| Formula | System | Functional | Remark | Absolute value of the vacuum-level discontinuity across the film [eV] |
|---|---|---|---|---|
| free-standing (112) slab of tetragonal (P42/nmc) ZrO2 with 8 cation layers | Miller indices referred to a 3.6 × 3.6 × 5.2 Å cell, 3 HCl adsorbed per 37 Å² surface cell on each side | PBEsol on r2SCAN+rVV10 geometries | not checked against measurements; it may have no barrier to the lower form; sensitive to the arrangement of H; only metastable | 0.00 |